First-principles data

Ba₄ZrO₆ in R-3c, No. 167 by SevenNet-l3i5 (machine-learned potential) → volume per atom 19 A^3/atom
YScSi₂O₇ in C2, No. 5 by HSEsol → calculated minimum direct band gap 6.698 eV
CoNi3Al4 in P4/mmm, at 1.5 GPa by SevenNet-0 (machine-learned potential) → volume per atom 12 A^3/atom
PbCuOF in P4/nmm, No. 129 by DFT-PBE → crystal density 8.792 g/cm³, average nearest-neighbor distance 2.342 Å, a-axis length 3.814 Å, lattice constant c 7.938 Å, mean Pb-site bond distance (CN = 4) 2.506 Å
Ba₂FeTaO₆ in P4/mmm, No. 123, biaxial ε∥ = -2%, (001) plane by DFT-PBE (remark: not the ground state) → net magnetic moment μ 0.4 μB/atom
MnV2CSn in P4/mmm by DFT-PBE → volume per atom 13 A^3/atom
GeSi₃O₈ in Fmm2, No. 42 by DFT-PBEsol → formation energy -2.6 eV/atom
MoAl in Cmmm, No. 65 by DFT-PBEsol → density of states N(E) averaged over approximately EF ± 0.2 eV 0.553 states/eV per atom, mean carrier speed at the Fermi energy 6.389 10⁵ m/s, arithmetic mean of the Voigt and Reuss shear moduli 85.41 GPa, Young's modulus (Voigt–Reuss–Hill average) 222.6 GPa, Poisson's ratio (Voigt–Reuss–Hill average) 0.303, longitudinal sound velocity vl (polycrystalline) 6.670 km/s
NaMgBO₃ in C2/c, No. 15 by DFT-PBE → electron effective mass m* 0.46 mₑ
Ta₆CN₂ in P312, No. 149, +1.2% strain applied along the [0001] axis by PET-OMAD-S (machine-learned potential) → E_strained − E_unstrained 1.930 meV/atom, uniaxial stress (+ tensile, − compressive) 3.758 GPa
NbTaGe₂ in P4/mmm, No. 123 by DFT (LDA) (remark: without LO-TO splitting) → highest phonon wavenumber at q = 0 (without LO–TO splitting) 276 1/cm
CuPt-ordered InGaSb₂, biaxial ε∥ = +1.5%, (0001) plane by PBE+D3(BJ) (remark: doubtful: the gap is so narrow that the bands may be crossed or inverted) → calculated minimum direct band gap 0.064 eV [observed: unstrained Ga0.5In0.5Sb (alloy, F-43m): band gap 0.34 eV]